Simulation summary

ordered Hf0.5Ti0.5N (space group P4/mmm), under 7.5 GPa
functional: WC
electronic density of states near the Fermi level (within about 0.2 eV): 0.379 states/eV per atom
average band velocity magnitude at EF: 7.871 10⁵ m/s

NbTa2Te6 (space group Cm), +0.75% (100) biaxial strain
functional: rev-vdW-DF2
electronic density of states near the Fermi level (within about 0.2 eV): 0.387 states/eV per atom

Al3InN3As (space group P3m1)
functional: GGA-PBEsol
electronic density of states near the Fermi level (within about 0.2 eV): 0.115 states/eV per atom

CdSnSe2Te (space group R3m), on the lattice of PbSnSe2Te
functional: rVV10
electronic density of states near the Fermi level (within about 0.2 eV): 0.516 states/eV per atom

MgLuIn3Tl3 (space group P-4m2)
functional: GGA-PBEsol
electronic density of states near the Fermi level (within about 0.2 eV): 0.509 states/eV per atom

Li2Ag (space group P6/mmm), on the lattice of Li2Pt
functional: r2SCAN meta-GGA
electronic density of states near the Fermi level (within about 0.2 eV): 0.303 states/eV per atom
average band velocity magnitude at EF: 8.231 10⁵ m/s

Ni3Pt (space group Pmmm), +1.6% uniaxial strain parallel to [010]
functional: WC
electronic density of states near the Fermi level (within about 0.2 eV): 1.573 states/eV per atom
DOS spin polarization near EF: -72.51 %
largest atomic spin magnetic moment: 0.698 Bohr magnetons

ordered InTe0.5S0.5 (space group R-3m), under 2 GPa
functional: GGA-PBEsol
electronic density of states near the Fermi level (within about 0.2 eV): 0.447 states/eV per atom
average band velocity magnitude at EF: 7.826 10⁵ m/s

GaCuOTe (space group P3m1), under 4.5 GPa
functional: GGA-PBEsol
electronic density of states near the Fermi level (within about 0.2 eV): 0.475 states/eV per atom
average band velocity magnitude at EF: 4.609 10⁵ m/s

NbSiC2 (space group P3m1)
functional: GGA-PBE
electronic density of states near the Fermi level (within about 0.2 eV): 0.246 states/eV per atom

MnMo (space group R-3m)
functional: GGA-PBEsol
remark: not the ground state
electronic density of states near the Fermi level (within about 0.2 eV): 1.425 states/eV per atom
average band velocity magnitude at EF: 3.670 10⁵ m/s
DOS spin polarization near EF: -3.19 %
largest atomic spin magnetic moment: 0.663 Bohr magnetons
structural energy difference relative to the Cmmm form: 243.4 meV per atom

Ti2CN (space group R-3m), on the lattice of Hf2CN
functional: GGA-PBE
electronic density of states near the Fermi level (within about 0.2 eV): 0.452 states/eV per atom
average band velocity magnitude at EF: 4.604 10⁵ m/s

Cd2RhMn (space group Fm-3m), under 3 GPa
functional: DFT-LDA
electronic density of states near the Fermi level (within about 0.2 eV): 0.604 states/eV per atom
average band velocity magnitude at EF: 4.435 10⁵ m/s
DOS spin polarization near EF: -31.28 %
largest atomic spin magnetic moment: 3.445 Bohr magnetons

SnGe (space group Pmm2), -2% uniaxial strain along [010]
functional: GGA-PBE
remark: doubtful
electronic density of states near the Fermi level (within about 0.2 eV): 0.097 states/eV per atom

δ-CuTi
functional: SCAN
electronic density of states near the Fermi level (within about 0.2 eV): 1.099 states/eV per atom
average band velocity magnitude at EF: 4.063 10⁵ m/s

SnCuAg2 (space group Pmn21), (100) biaxial strain, ε∥ = +1.6%, ε⊥ = 0
functional: DFT-LDA
electronic density of states near the Fermi level (within about 0.2 eV): 0.281 states/eV per atom